{"formula": "trigonal V3CuPb4O12", "sg": "#147", "xc": "HSE06", "magnetic moment [Bohr magnetons per atom]": 0.0}